Within r2SCAN, tetragonal HfCu<sub>2</sub>Ga<sub>2</sub> in I4/mmm is found to have an occupation n_5d per Hf atom of 3.0, a DOS-weighted average of E − E<sub>F</sub> over occupied Hf 5d states of -2.13 eV, an occupation n_3d per Cu atom of 9.7, a DOS-weighted average of E − E<sub>F</sub> over occupied Cu 3d states of -3.42 eV, an occupation n_4s per Ga atom of 1.1 and a DOS-weighted average of E − E<sub>F</sub> over occupied Ga 4s states of -7.34 eV.
rhombohedral Co<sub>2</sub>Fe<sub>3</sub>W(PO<sub>4</sub>)<sub>6</sub> in R3 was studied in r²SCAN+U, where its E<sub>hull</sub> equals 25 meV per atom and its ρ equals 3.93 g/cm³.
Within r2SCAN, orthorhombic Ti<sub>6</sub>AlGe<sub>3</sub> in Cmcm is found to have a partial DOS of Ti 3d states at E<sub>F</sub> per eV and Ti atom of 1.06, a partial DOS of Al 3p states at E<sub>F</sub> per eV and Al atom of 0.17, a partial DOS of Ge 4s states at E<sub>F</sub> per eV and Ge atom of 0.007 and a partial DOS of Ge 4p states at E<sub>F</sub> per eV and Ge atom of 0.097.
Within r2SCAN, orthorhombic AgZn<sub>6</sub>Ga<sub>2</sub> in Immm is found to have an intraband plasma frequency of 6.49 eV, a root-mean-square Fermi velocity of 11.5 ×10⁵ m/s, a ρ·λ of 14.0 ×10⁻¹⁶ Ω m², a minimum plasma frequency of 5.81 eV, a plasma frequency along the direction where it is highest of 7.24 eV and a ρλ product along the best axis of 11.4 ×10⁻¹⁶ Ω m².
trigonal Ag<sub>3</sub>ZnGa<sub>6</sub> in P-3m1 was studied in r2SCAN, where its Re(ε) at 633 nm equals -32 and its imaginary dielectric function ε<sub>2</sub>(633 nm) equals 25.
FeSn3Te in Pm-3m was studied in r²SCAN+rVV10, where its magnetic moment per atom equals 0.00 μB per atom.
Within r2SCAN, monoclinic Ba<sub>2</sub>InV<sub>3</sub>O<sub>11</sub> in P2<sub>1</sub>/c is found to have a NN V–O separation of 1.64 Å, a NN In–O separation of 2.07 Å and a NN Ba–O separation of 2.55 Å.
Within r²SCAN+U+rVV10, orthorhombic MnMoTeO<sub>6</sub> in P2<sub>1</sub>2<sub>1</sub>2 is found to have a principal component of the electric field gradient at the manganese site of -1.75 ×10²¹ V/m², an asymmetry parameter η of the Mn EFG tensor of 0.03, a Mn quadrupolar coupling magnitude of 14.0 MHz, a highest-frequency Mn NQR line of 4.20 MHz, a principal component of the electric field gradient at the molybdenum site of -8.90 ×10²¹ V/m² and an asymmetry parameter η of the Mo EFG tensor of 0.70.